optB88-vdW//rev-vdW-DF2 run on CH2CHCH2 adlayer on Al-terminated NiAl(100), A = 1.0 nm² (remark: not checked against measurements; a forced packing, past saturation) finished: mean formation energy per adsorbate (7.0 per nm², against CH4(g) and H2(g)) = 2.54 eV
r²SCAN+rVV10//rev-vdW-DF2 run on NH2 adlayer on the Al/Cu-terminated (101) surface of θ-CuAl2, A = 1.41 nm² (remark: not checked against measurements) finished: mean formation energy per adsorbate (0.7 per nm², against NH3(g) and H2(g)) = -1.13 eV, mean formation energy per adsorbate (7.1 per nm², against NH3(g) and H2(g)) = -0.85 eV
RPBE//rev-vdW-DF2 run on OH adlayer on the Al/Cu-terminated (001) surface of η2-CuAl (axis setting b < c < a), A = 1.23 nm² (remark: not checked against measurements; the surface itself rearranges) finished: mean formation energy per adsorbate (4.1 per nm², against H2O(g) and H2(g)) = -1.17 eV, mean formation energy per adsorbate (6.5 per nm², against H2O(g) and H2(g)) = -1.14 eV